r2SCAN predicts that an O atom (bonded to 3 In and 1 Ga; 3.01 Å from the defect) at an O vacancy (charge 0; the missing O was bonded to 2 Ga and 1 Zn; nearest metals Ga at 2.3 Å, Zn at 2.7 Å, Ga at 3.1 Å, Ga at 3.2 Å and Zn at 3.5 Å) in InGaZnO$_4$ with an amorphous structure (remark: not checked against measurements; a learned potential made the glass; includes a lasting rearrangement of the glass; with the core hole its sign may differ) has an initial-state O 1s binding energy relative to the average for oxygen in the defect-free film of 0.34 eV and an initial-state O 1s core-level binding energy shift relative to the same atom in the defect-free structure of 0.42 eV.